At the PBEsol+DMFT level, dimolybdenum nitride (space group P-31m, #162) shows a max. long-lived d moment (PM state) of 0.124 μ_B, a largest equal-time local magnetic moment of any d shell of 1.758 μ_B and a quasiparticle mass enhancement of 1.141.

At the PBEsol+DMFT level, Fe2RuAl3 (space group P4/mmm, #123) shows a max. long-lived d moment (PM state) of 0.678 μ_B, a largest equal-time local magnetic moment of any d shell of 1.782 μ_B and a quasiparticle mass enhancement of 1.762.

According to PBEsol+DMFT, FePtNi2 (space group F222, #22) has a max. long-lived d moment (PM state) of 2.623 μ_B and a largest equal-time local magnetic moment of any d shell of 2.832 μ_B.

At the PBEsol+DMFT level, Mn2FeSi (space group F-43m, #216) (remark: not the ground state) shows a max. long-lived d moment (PM state) of 2.720 μ_B and a largest equal-time local magnetic moment of any d shell of 3.067 μ_B.

According to PBEsol+DMFT, AuPd2Sn (space group P4/mmm, #123) (at the lattice parameters of AuAg2Sn) has a max. long-lived d moment (PM state) of 0.018 μ_B, a largest equal-time local magnetic moment of any d shell of 0.661 μ_B and a quasiparticle mass enhancement of 1.024.

According to PBEsol+DMFT, Mg3NbIr4 (space group P4/mmm, #123) has a max. long-lived d moment (PM state) of 0.042 μ_B, a largest equal-time local magnetic moment of any d shell of 1.672 μ_B and a quasiparticle mass enhancement of 1.015.

According to PBEsol+DMFT, CoAl2 (space group Cmcm, #63) has a max. long-lived d moment (PM state) of 0.127 μ_B, a largest equal-time local magnetic moment of any d shell of 1.333 μ_B and a quasiparticle mass enhancement of 1.280.

According to PBEsol+DMFT, Nb2Pt3 (space group Immm, #71) has a max. long-lived d moment (PM state) of 0.079 μ_B, a largest equal-time local magnetic moment of any d shell of 1.721 μ_B and a quasiparticle mass enhancement of 1.072.

At the PBEsol+DMFT level, NiSn (space group P6_3/mmc, #194) shows a max. long-lived d moment (PM state) of 0.052 μ_B, a largest equal-time local magnetic moment of any d shell of 0.970 μ_B and a quasiparticle mass enhancement of 1.205.

At the PBEsol+DMFT level, RuNi7 (space group Fm-3m, #225) shows a max. long-lived d moment (PM state) of 0.437 μ_B, a largest equal-time local magnetic moment of any d shell of 1.592 μ_B and a quasiparticle mass enhancement of 1.970.

According to PBEsol+DMFT, Li2MoBr6 (space group R-3, #148) has a max. long-lived d moment (PM state) of 1.932 μ_B, a largest equal-time local magnetic moment of any d shell of 2.374 μ_B and a quasiparticle mass enhancement of 3.190.

At the PBEsol+DMFT level, YTiNbIr2 (space group I-4m2) shows a max. long-lived d moment (PM state) of 0.102 μ_B, a largest equal-time local magnetic moment of any d shell of 1.720 μ_B and a quasiparticle mass enhancement of 1.059.

At the PBEsol+DMFT level, cubic titanium trialuminide shows a max. long-lived d moment (PM state) of 0.174 μ_B, a largest equal-time local magnetic moment of any d shell of 1.655 μ_B and a quasiparticle mass enhancement of 1.128.

At the PBEsol+DMFT level, Co6Zn3Si2Ge (space group Cmmm, #65) shows a max. long-lived d moment (PM state) of 0.179 μ_B, a largest equal-time local magnetic moment of any d shell of 1.325 μ_B and a quasiparticle mass enhancement of 1.445.

According to PBEsol+DMFT, NbRh3 (space group Pm-3m, #221) has a max. long-lived d moment (PM state) of 0.048 μ_B, a largest equal-time local magnetic moment of any d shell of 1.703 μ_B and a quasiparticle mass enhancement of 1.149.

According to PBEsol+DMFT, TiCo2Al2 (space group I4/mmm, #139) (P = 4 GPa) has a max. long-lived d moment (PM state) of 0.536 μ_B, a largest equal-time local magnetic moment of any d shell of 1.661 μ_B and a quasiparticle mass enhancement of 1.835.

At the PBEsol+DMFT level, titanium monoboride (space group Pnma, #62) shows a max. long-lived d moment (PM state) of 0.117 μ_B, a largest equal-time local magnetic moment of any d shell of 1.576 μ_B and a quasiparticle mass enhancement of 1.145.

At the PBEsol+DMFT level, corundum-type V2O3 (space group R-3c) (+2.4% uniaxial strain along [0001], other dimensions held) shows a max. long-lived d moment (PM state) of 1.658 μ_B, a largest equal-time local magnetic moment of any d shell of 2.073 μ_B and a quasiparticle mass enhancement of 5.075.

According to PBEsol+DMFT, Ta2V3Re (space group R-3m, #166) has a max. long-lived d moment (PM state) of 0.000 μ_B, a largest equal-time local magnetic moment of any d shell of 1.832 μ_B and a quasiparticle mass enhancement of 1.145.

According to PBEsol+DMFT, HfVAl (space group P4/nmm, #129) has a max. long-lived d moment (PM state) of 0.380 μ_B, a largest equal-time local magnetic moment of any d shell of 1.948 μ_B and a quasiparticle mass enhancement of 1.259.

At the PBEsol+DMFT level, NbGe2 (space group I4/mmm) shows a max. long-lived d moment (PM state) of 0.046 μ_B, a largest equal-time local magnetic moment of any d shell of 1.732 μ_B and a quasiparticle mass enhancement of 1.073.

According to PBEsol+DMFT, Ti3Pd (space group Pm-3n, #223) has a max. long-lived d moment (PM state) of 0.249 μ_B, a largest equal-time local magnetic moment of any d shell of 1.669 μ_B and a quasiparticle mass enhancement of 1.243.

According to PBEsol+DMFT, Mo2PtNi (space group Pmmm, #47) has a max. long-lived d moment (PM state) of 0.149 μ_B, a largest equal-time local magnetic moment of any d shell of 1.764 μ_B and a quasiparticle mass enhancement of 1.277.

At the PBEsol+DMFT level, Ti2CuAl3 (space group R-3m, #166) (ε_biax = +2.25% in the (11-20) plane, all other strains zero) shows a max. long-lived d moment (PM state) of 0.413 μ_B, a largest equal-time local magnetic moment of any d shell of 1.694 μ_B and a quasiparticle mass enhancement of 1.327.